Simulation summary

PBE force theorem, mean field gives chromium sulfide chloride (space group I4_1md) (transition: Curie) a mean-field Curie temperature by the force theorem of 273 K.